Relaxed structures from a DFT study of Mo on C's site in C (Fd-3m)

They can include metastable forms, forms that only their symmetry keeps from distorting, and reference structures, such as a clean host or a free molecule. Many lattices were held, and may come from another functional. Learned potentials proposed many of the starting structures, and made any amorphous part.

A supercell with the defect (215 C and 1 Mo atoms, charge +1, net moment 1 μB), relaxed in HSE06:
216
Lattice="0 0 10.6793 0 -10.6793 0 10.6793 0 0" pbc="T T T"
C 4.152 -6.884 0.298
C 2.042 -4.685 0.262
C 0.436 -10.241 0.442
C 4.008 -10.243 0.442
C 7.573 -10.242 0.444
C 2.22 -8.487 0.44
C 5.822 -8.498 0.444
C 9.34 -8.459 0.444
C 0.432 -6.678 0.447
C 7.568 -6.677 0.444
C 9.339 -4.892 0.441
C 0.402 -3.067 0.437
C 4.005 -3.086 0.444
C 7.568 -3.11 0.445
C 2.22 -1.325 0.44
C 5.792 -1.329 0.444
C 9.333 -1.325 0.443
C 5.795 -4.891 0.455
C 3.115 -9.363 1.335
C 6.695 -9.365 1.335
C 10.214 -9.365 1.335
C 1.287 -7.631 1.342
C 4.942 -7.63 1.328
C 8.455 -7.567 1.335
C 6.681 -5.785 1.337
C 10.227 -5.785 1.332
Mo 3.113 -5.739 1.337
C 8.454 -4.002 1.335
C 1.28 -3.938 1.316
C 3.115 -2.206 1.335
C 6.696 -2.202 1.337
C 10.212 -2.202 1.332
C 1.33 -0.445 1.334
C 4.9 -0.445 1.335
C 8.454 -0.444 1.335
C 4.949 -3.938 1.353
C 2.222 -10.244 2.228
C 5.793 -10.241 2.228
C 9.336 -10.242 2.226
C 0.407 -8.499 2.227
C 4.01 -8.487 2.231
C 7.569 -8.459 2.226
C 5.798 -6.678 2.223
C 9.341 -6.677 2.226
C 0.434 -4.891 2.214
C 7.57 -4.892 2.228
C 2.224 -3.086 2.225
C 5.828 -3.067 2.232
C 9.341 -3.11 2.224
C 0.438 -1.329 2.225
C 4.009 -1.326 2.229
C 7.575 -1.326 2.227
C 2.076 -6.886 2.374
C 4.188 -4.685 2.408
C 1.327 -9.365 3.123
C 4.901 -9.358 3.121
C 8.454 -9.347 3.118
C 6.68 -7.568 3.118
C 10.223 -7.574 3.118
C 1.313 -5.793 3.137
C 8.456 -5.785 3.117
C 6.692 -3.995 3.123
C 10.233 -4.002 3.114
C 1.331 -2.214 3.118
C 4.906 -2.202 3.126
C 8.458 -2.222 3.118
C 3.115 -0.445 3.12
C 6.682 -0.443 3.119
C 10.23 -0.446 3.118
C 3.108 -7.631 3.163
C 4.935 -5.774 3.155
C 3.133 -3.938 3.169
C 0.439 -10.242 4.011
C 4.008 -10.242 4.013
C 7.567 -10.233 4.008
C 2.223 -8.499 4.042
C 5.787 -8.457 4.007
C 9.34 -8.458 4.009
C 0.424 -6.682 4.026
C 4.003 -6.678 4.018
C 7.569 -6.675 4.009
C 2.235 -4.891 4.015
C 5.818 -4.888 4.038
C 9.344 -4.895 4.006
C 0.446 -3.114 4.004
C 4.012 -3.067 4.047
C 7.573 -3.11 4.011
C 2.224 -1.329 4.012
C 5.793 -1.325 4.013
C 9.345 -1.335 4.007
C 3.115 -9.366 4.915
C 6.677 -9.345 4.897
C 10.232 -9.347 4.897
C 1.332 -7.574 4.906
C 4.898 -7.568 4.9
C 8.454 -7.567 4.897
C 3.117 -5.785 4.902
C 6.691 -5.784 4.911
C 10.226 -5.786 4.903
C 1.335 -4.002 4.896
C 4.903 -3.995 4.912
C 8.458 -4.003 4.898
C 3.117 -2.202 4.916
C 6.679 -2.222 4.899
C 10.234 -2.225 4.895
C 1.332 -0.446 4.899
C 4.899 -0.443 4.902
C 8.455 -0.445 4.896
C 2.224 -10.242 5.793
C 5.788 -10.233 5.787
C 9.343 -10.235 5.786
C 0.441 -8.458 5.789
C 4.006 -8.46 5.79
C 7.565 -8.455 5.785
C 2.224 -6.677 5.788
C 5.789 -6.675 5.789
C 9.341 -6.676 5.789
C 0.443 -4.894 5.785
C 4.008 -4.892 5.79
C 7.572 -4.894 5.792
C 2.225 -3.11 5.788
C 5.791 -3.11 5.793
C 9.345 -3.114 5.784
C 0.443 -1.335 5.784
C 4.007 -1.326 5.796
C 7.567 -1.333 5.787
C 1.332 -9.347 6.675
C 4.898 -9.347 6.674
C 8.454 -9.345 6.675
C 3.115 -7.567 6.675
C 6.677 -7.567 6.675
C 10.232 -7.567 6.675
C 1.333 -5.785 6.673
C 4.897 -5.785 6.676
C 8.454 -5.785 6.675
C 3.115 -4.002 6.674
C 6.678 -4.003 6.678
C 10.231 -4.003 6.671
C 1.332 -2.221 6.671
C 4.898 -2.222 6.678
C 8.454 -2.224 6.674
C 3.115 -0.444 6.675
C 6.676 -0.445 6.675
C 10.233 -0.445 6.673
C 0.442 -10.233 7.563
C 4.006 -10.242 7.556
C 7.566 -10.235 7.564
C 2.224 -8.459 7.56
C 5.789 -8.458 7.56
C 9.344 -8.455 7.564
C 0.441 -6.675 7.56
C 4.006 -6.677 7.562
C 7.568 -6.676 7.561
C 2.221 -4.892 7.559
C 5.787 -4.894 7.564
C 9.337 -4.894 7.557
C 0.439 -3.109 7.556
C 4.004 -3.11 7.561
C 7.564 -3.114 7.565
C 2.223 -1.325 7.553
C 5.787 -1.335 7.565
C 9.342 -1.333 7.562
C 3.115 -9.365 8.435
C 1.332 -7.567 8.45
C 4.897 -7.574 8.444
C 3.112 -5.785 8.448
C 6.683 -5.786 8.446
C 10.218 -5.783 8.438
C 1.327 -3.994 8.437
C 3.112 -2.202 8.432
C 10.229 -2.222 8.449
C 1.33 -0.443 8.447
C 4.898 -0.446 8.45
C 6.677 -9.347 8.452
C 10.232 -9.344 8.452
C 8.455 -7.566 8.452
C 4.895 -4.002 8.453
C 8.451 -4.003 8.451
C 6.675 -2.225 8.454
C 8.453 -0.445 8.452
C 2.222 -10.241 9.336
C 5.79 -10.242 9.339
C 9.342 -10.233 9.342
C 0.443 -8.457 9.343
C 4.006 -8.498 9.307
C 7.569 -8.458 9.34
C 2.227 -6.678 9.332
C 5.805 -6.681 9.324
C 9.34 -6.675 9.34
C 0.411 -4.888 9.311
C 3.994 -4.89 9.334
C 7.565 -4.894 9.343
C 2.217 -3.067 9.301
C 5.784 -3.114 9.345
C 9.336 -3.109 9.338
C 0.436 -1.325 9.336
C 4.005 -1.328 9.337
C 7.564 -1.335 9.342
C 1.329 -9.357 10.228
C 4.903 -9.365 10.226
C 8.455 -9.347 10.231
C 3.122 -7.63 10.187
C 6.686 -7.574 10.232
C 10.229 -7.568 10.231
C 1.295 -5.773 10.194
C 4.916 -5.792 10.213
C 8.453 -5.785 10.232
C 6.676 -4.002 10.234
C 10.217 -3.994 10.226
C 3.096 -3.938 10.18
C 1.323 -2.201 10.222
C 4.898 -2.214 10.23
C 8.451 -2.221 10.231
C 3.114 -0.445 10.229
C 6.679 -0.446 10.231
C 10.227 -0.443 10.229
